{"compound": "BrTeY", "space_group": "Pmmn", "system": "biaxially strained by +1% in the (001) plane", "method": "r2SCAN+D3(BJ)", "strain energy [meV per atom]": 1.901, "avg. in-plane stress (+ = tension) [GPa]": 0.862}
{"compound": "Cu2HgSnTe4", "space_group": "I-42m", "system": "applied [110]–[001] shear of +2.25%", "method": "r2SCAN", "strain energy [meV per atom]": 1.340, "shear stress component [GPa]": 0.628}
{"compound": "BaSr5SSe3Te2", "space_group": "Cm", "system": "-0.8% uniaxial strain along [100]", "method": "SevenNet-0 (machine-learned potential)", "strain energy [meV per atom]": 0.409, "uniaxial stress (tension positive) [GPa]": -0.486}
{"compound": "CdInGaSe2Te2", "space_group": "C2", "system": "+2.4% uniaxial strain along [001]", "method": "MACE-MPA-0 (machine-learned potential)", "strain energy [meV per atom]": 1.361, "uniaxial stress (tension positive) [GPa]": 0.565}
{"compound": "Ge3S5Se", "space_group": "Cm", "system": "biaxially strained by +1% in the (001) plane", "method": "SCAN+rVV10", "strain energy [meV per atom]": 0.993, "avg. in-plane stress (+ = tension) [GPa]": 0.809}
{"compound": "ZrSnO4", "space_group": "I-4m2", "system": "+1.6% biaxial strain in the (001) plane", "method": "TM", "strain energy [meV per atom]": 4.723, "avg. in-plane stress (+ = tension) [GPa]": 3.587}
{"compound": "S3Se3Sn2Zr", "space_group": "P3m1", "system": "uniaxial strain ε = -0.75% along [11-20]", "method": "SCAN+rVV10", "strain energy [meV per atom]": 0.011, "uniaxial stress (tension positive) [GPa]": -0.826}
{"compound": "Zn2STe", "space_group": "P-4m2", "system": "+0.8% uniaxial strain along [001]", "method": "r2SCAN", "strain energy [meV per atom]": 0.210, "uniaxial stress (tension positive) [GPa]": 0.405}
{"compound": "LiNbO3-type ZnSnO3", "space_group": "R3c", "system": "+4.5% uniaxial strain along [1-100], other dimensions held", "method": "LDA", "strain energy [meV per atom]": 21.21, "uniaxial stress (tension positive) [GPa]": 13.51}
{"compound": "Li3Na3Po2Te", "space_group": "Imm2", "system": "uniaxial strain ε = +2.25% along [001]", "method": "r2SCAN", "strain energy [meV per atom]": 1.363, "uniaxial stress (tension positive) [GPa]": 0.668}
{"compound": "Ge3PbSi", "space_group": "Imm2", "system": "under uniaxial strain of +3% in the [010] direction, other dimensions fixed", "method": "PET-MAD-S 1.6 (machine-learned potential)", "strain energy [meV per atom]": 7.116, "uniaxial stress (tension positive) [GPa]": 2.904}
{"compound": "SiGe", "space_group": "Pmma", "system": "+4.5% biaxial strain in the (010) plane, other dimensions held", "method": "r2SCAN", "strain energy [meV per atom]": 51.34, "avg. in-plane stress (+ = tension) [GPa]": 7.838}